{"compound": "BaGeOF4", "space_group": "Pbcm", "system": "holes", "method": "r2SCAN + spin-orbit coupling", "absolute Seebeck coefficient S(T = 600 K) at doping level N = 1e+18 cm⁻³ [μV/K]": 750, "absolute Seebeck coefficient S(T = 600 K) at doping level N = 1e+19 cm⁻³ [μV/K]": 551, "absolute Seebeck coefficient S(T = 600 K) at doping level N = 1e+20 cm⁻³ [μV/K]": 352, "absolute Seebeck coefficient S(T = 600 K) at doping level N = 1e+21 cm⁻³ [μV/K]": 146}
{"compound": "Sn₆SiO₈", "space_group": "F4̄3m", "system": "hole-type charge carriers", "method": "HSE06 + spin-orbit coupling", "absolute Seebeck coefficient S(T = 600 K) at doping level N = 1e+18 cm⁻³ [μV/K]": 743, "absolute Seebeck coefficient S(T = 600 K) at doping level N = 1e+19 cm⁻³ [μV/K]": 545, "absolute Seebeck coefficient S(T = 600 K) at doping level N = 1e+20 cm⁻³ [μV/K]": 346, "absolute Seebeck coefficient S(T = 600 K) at doping level N = 1e+21 cm⁻³ [μV/K]": 146}
{"compound": "double perovskite Sr₂CaUO₆", "system": "hole-type charge carriers", "method": "HSE06 + spin-orbit coupling", "absolute Seebeck coefficient S(T = 600 K) at doping level N = 1e+18 cm⁻³ [μV/K]": 772, "absolute Seebeck coefficient S(T = 600 K) at doping level N = 1e+19 cm⁻³ [μV/K]": 574, "absolute Seebeck coefficient S(T = 600 K) at doping level N = 1e+20 cm⁻³ [μV/K]": 376, "absolute Seebeck coefficient S(T = 600 K) at doping level N = 1e+21 cm⁻³ [μV/K]": 180}
{"compound": "Sr₂PtTiO₆", "space_group": "I4/m", "system": "CB electrons", "method": "r2SCAN + spin-orbit coupling", "remark": "The undoped crystal's own electrons and holes change the coefficient by 10 μV/K or more up to 10¹⁸ per cm³ at 900 K, and the second set's often at heavier doping and lower temperature too. Those values hang on the gap, and on giving electrons and holes the same relaxation time. r2SCAN usually makes a gap too narrow. HSE06 gives these bands a gap of 2.48 eV", "absolute Seebeck coefficient S(T = 600 K) at doping level N = 1e+18 cm⁻³ [μV/K]": -642, "absolute Seebeck coefficient S(T = 600 K) at doping level N = 1e+19 cm⁻³ [μV/K]": -445, "absolute Seebeck coefficient S(T = 600 K) at doping level N = 1e+20 cm⁻³ [μV/K]": -254, "absolute Seebeck coefficient S(T = 600 K) at doping level N = 1e+21 cm⁻³ [μV/K]": -100}
{"compound": "BaSrTiO₄", "space_group": "I4mm", "system": "hole-type charge carriers", "method": "HSE06 + spin-orbit coupling", "absolute Seebeck coefficient S(T = 600 K) at doping level N = 1e+18 cm⁻³ [μV/K]": 802, "absolute Seebeck coefficient S(T = 600 K) at doping level N = 1e+19 cm⁻³ [μV/K]": 603, "absolute Seebeck coefficient S(T = 600 K) at doping level N = 1e+20 cm⁻³ [μV/K]": 406, "absolute Seebeck coefficient S(T = 600 K) at doping level N = 1e+21 cm⁻³ [μV/K]": 214}
{"compound": "YAB (YAl3(BO3)4)", "space_group": "R32", "system": "holes", "method": "r2SCAN + spin-orbit coupling", "remark": "The holes are so heavy that they may hop rather than move in bands, which the calculation assumes", "absolute Seebeck coefficient S(T = 600 K) at doping level N = 1e+18 cm⁻³ [μV/K]": 892, "absolute Seebeck coefficient S(T = 600 K) at doping level N = 1e+19 cm⁻³ [μV/K]": 694, "absolute Seebeck coefficient S(T = 600 K) at doping level N = 1e+20 cm⁻³ [μV/K]": 496, "absolute Seebeck coefficient S(T = 600 K) at doping level N = 1e+21 cm⁻³ [μV/K]": 303}
{"compound": "Ga₄SiO₈", "space_group": "C2/m", "system": "CB electrons", "method": "r2SCAN + spin-orbit coupling", "absolute Seebeck coefficient S(T = 600 K) at doping level N = 1e+18 cm⁻³ [μV/K]": -438, "absolute Seebeck coefficient S(T = 600 K) at doping level N = 1e+19 cm⁻³ [μV/K]": -245, "absolute Seebeck coefficient S(T = 600 K) at doping level N = 1e+20 cm⁻³ [μV/K]": -88}
{"compound": "Zn₂HfO₄", "space_group": "C2/m", "system": "CB electrons", "method": "HSE06 + spin-orbit coupling", "absolute Seebeck coefficient S(T = 600 K) at doping level N = 1e+18 cm⁻³ [μV/K]": -458, "absolute Seebeck coefficient S(T = 600 K) at doping level N = 1e+19 cm⁻³ [μV/K]": -264, "absolute Seebeck coefficient S(T = 600 K) at doping level N = 1e+20 cm⁻³ [μV/K]": -100}
{"compound": "1T-platinum disulfide", "system": "hole-type charge carriers", "method": "HSE06 + spin-orbit coupling", "absolute Seebeck coefficient S(T = 600 K) at doping level N = 1e+18 cm⁻³ [μV/K]": 678, "absolute Seebeck coefficient S(T = 600 K) at doping level N = 1e+19 cm⁻³ [μV/K]": 480, "absolute Seebeck coefficient S(T = 600 K) at doping level N = 1e+20 cm⁻³ [μV/K]": 283, "absolute Seebeck coefficient S(T = 600 K) at doping level N = 1e+21 cm⁻³ [μV/K]": 104}
{"compound": "RbSH (rubidium hydrosulfide)", "space_group": "P2₁/m", "system": "CB electrons", "method": "HSE06 + spin-orbit coupling", "absolute Seebeck coefficient S(T = 600 K) at doping level N = 1e+18 cm⁻³ [μV/K]": -463, "absolute Seebeck coefficient S(T = 600 K) at doping level N = 1e+19 cm⁻³ [μV/K]": -268, "absolute Seebeck coefficient S(T = 600 K) at doping level N = 1e+20 cm⁻³ [μV/K]": -104}
{"compound": "ordered MgSn₀.₅Si₀.₅P₂", "space_group": "I4̄", "system": "hole-type charge carriers", "method": "r2SCAN + spin-orbit coupling", "absolute Seebeck coefficient S(T = 600 K) at doping level N = 1e+18 cm⁻³ [μV/K]": 724, "absolute Seebeck coefficient S(T = 600 K) at doping level N = 1e+19 cm⁻³ [μV/K]": 526, "absolute Seebeck coefficient S(T = 600 K) at doping level N = 1e+20 cm⁻³ [μV/K]": 332, "absolute Seebeck coefficient S(T = 600 K) at doping level N = 1e+21 cm⁻³ [μV/K]": 157}
{"compound": "marcasite-type iron diphosphide", "space_group": "Pnnm", "system": "hole-type charge carriers", "method": "HSE06 + spin-orbit coupling", "absolute Seebeck coefficient S(T = 600 K) at doping level N = 1e+18 cm⁻³ [μV/K]": 694, "absolute Seebeck coefficient S(T = 600 K) at doping level N = 1e+19 cm⁻³ [μV/K]": 496, "absolute Seebeck coefficient S(T = 600 K) at doping level N = 1e+20 cm⁻³ [μV/K]": 306, "absolute Seebeck coefficient S(T = 600 K) at doping level N = 1e+21 cm⁻³ [μV/K]": 154}